Compound & Symmetry & Functional & Result \\
\hline
HfNb$_{2}$C$_{2}$N & P3m1, No. 156 & PET-OMat-S (machine-learned potential) & polycrystalline shear modulus in the Voigt-Reuss-Hill approximation 156.5 GPa; Young's modulus E in the Hill approximation 390.6 GPa; stiffness matrix element C11 456.2 GPa; stiffness matrix element C12 147.1 GPa; stiffness matrix element C13 170.2 GPa; stiffness matrix element C33 434.5 GPa \\
Al$_{2}$In$_{2}$AsBi$_{3}$ & Pmm2, No. 25 & SevenNet-l3i5 (machine-learned potential) & polycrystalline shear modulus in the Voigt-Reuss-Hill approximation 11.12 GPa; Young's modulus E in the Hill approximation 30.40 GPa; ω$_{max}$(Γ) of the simulation cell 271.9 cm^-1; ΔE$_{mix}$ vs. Pmm2 Al$_{4}$AsBi$_{3}$ and Pmm2 In$_{4}$AsBi$_{3}$ 2.542 meV/atom; Poisson's ratio (Hill) 0.367; polycrystalline longitudinal elastic wave velocity v$_{l}$ 2.981 km/s \\
ZrNbV$_{2}$N$_{4}$ & Pmm2, No. 25 & PET-OMat-S (machine-learned potential) & polycrystalline shear modulus in the Voigt-Reuss-Hill approximation 150.4 GPa; Young's modulus E in the Hill approximation 383.7 GPa; Poisson's ratio (Hill) 0.276; polycrystalline longitudinal elastic wave velocity v$_{l}$ 8.291 km/s; transverse acoustic velocity v$_{T}$ in polycrystalline form 4.613 km/s; Debye characteristic temperature from elastic data 708.8 K \\
Ni$_{5}$GeSn & P4/mmm, No. 123 & PET-OMat-S (machine-learned potential) & polycrystalline shear modulus in the Voigt-Reuss-Hill approximation 57.78 GPa; Young's modulus E in the Hill approximation 153.6 GPa; stiffness matrix element C11 193.9 GPa; stiffness matrix element C12 113.5 GPa; stiffness matrix element C13 133.2 GPa; stiffness matrix element C33 207.3 GPa \\
Ag3Al5 & Pmm2 & PET-MAD-S 1.6 (machine-learned potential) & polycrystalline shear modulus in the Voigt-Reuss-Hill approximation 32.50 GPa; Young's modulus E in the Hill approximation 87.53 GPa; Poisson's ratio (Hill) 0.347; polycrystalline longitudinal elastic wave velocity v$_{l}$ 4.871 km/s; transverse acoustic velocity v$_{T}$ in polycrystalline form 2.359 km/s; Debye characteristic temperature from elastic data 311.3 K \\
ZrPtAg & I4mm, No. 107 & MACE-MPA-0 (machine-learned potential) & polycrystalline shear modulus in the Voigt-Reuss-Hill approximation 58.69 GPa; Young's modulus E in the Hill approximation 154.9 GPa; stiffness matrix element C11 182.0 GPa; stiffness matrix element C12 135.5 GPa; stiffness matrix element C13 98.96 GPa; stiffness matrix element C33 261.3 GPa \\
CoMoN2 & P63mc & PET-OMat-S (machine-learned potential) & polycrystalline shear modulus in the Voigt-Reuss-Hill approximation 101.0 GPa; Young's modulus E in the Hill approximation 260.1 GPa; stiffness matrix element C11 402.8 GPa; stiffness matrix element C12 128.8 GPa; stiffness matrix element C13 79.37 GPa; stiffness matrix element C33 459.4 GPa \\
Ba2Zn2AsSbF2 & P4mm & LDA & polycrystalline shear modulus in the Voigt-Reuss-Hill approximation 26.04 GPa; Young's modulus E in the Hill approximation 68.32 GPa; stiffness matrix element C11 115.6 GPa; stiffness matrix element C12 36.56 GPa; stiffness matrix element C13 45.16 GPa; stiffness matrix element C33 70.61 GPa \\
Sn$_{2}$Bi$_{2}$S$_{5}$ & Cm, No. 8 & PBEsol & polycrystalline shear modulus in the Voigt-Reuss-Hill approximation 21.44 GPa; Young's modulus E in the Hill approximation 54.56 GPa; ω$_{max}$(Γ) of the simulation cell 235.4 cm^-1; Poisson's ratio (Hill) 0.272; polycrystalline longitudinal elastic wave velocity v$_{l}$ 3.433 km/s; transverse acoustic velocity v$_{T}$ in polycrystalline form 1.921 km/s \\
Bi$_{4}$P$_{2}$Se$_{3}$S & Cm, No. 8 & PBEsol & polycrystalline shear modulus in the Voigt-Reuss-Hill approximation 23.04 GPa; Young's modulus E in the Hill approximation 58.04 GPa; ω$_{max}$(Γ) of the simulation cell 429.5 cm^-1; Poisson's ratio (Hill) 0.259; polycrystalline longitudinal elastic wave velocity v$_{l}$ 3.053 km/s; transverse acoustic velocity v$_{T}$ in polycrystalline form 1.740 km/s \\
löllingite (FeAs$_{2}$) & - & r2SCAN & polycrystalline shear modulus in the Voigt-Reuss-Hill approximation 126.8 GPa; Young's modulus E in the Hill approximation 297.6 GPa; Poisson's ratio (Hill) 0.173; polycrystalline longitudinal elastic wave velocity v$_{l}$ 6.499 km/s; transverse acoustic velocity v$_{T}$ in polycrystalline form 4.085 km/s \\
LiNaNb$_{2}$O$_{6}$ & Pmm2, No. 25 & PBEsol & polycrystalline shear modulus in the Voigt-Reuss-Hill approximation 65.41 GPa; Young's modulus E in the Hill approximation 168.1 GPa; Poisson's ratio (Hill) 0.285; polycrystalline longitudinal elastic wave velocity v$_{l}$ 7.230 km/s; transverse acoustic velocity v$_{T}$ in polycrystalline form 3.963 km/s \\